| Compound | Space group | Functional | Magnetization M [μB/atom] |
|---|---|---|---|
| Ba2Pt2Zn | I4/mmm | DFT (r2SCAN) | 0.00 |
| ordered Mg0.5Zn0.5Cu | Fm-3m | DFT (r2SCAN) | 0.00 |
| RbNi2GaO6 | C2/m | r2SCAN+U | 0.00 |
| Re3Mn | P63/mmc | DFT (r2SCAN) | 0.00 |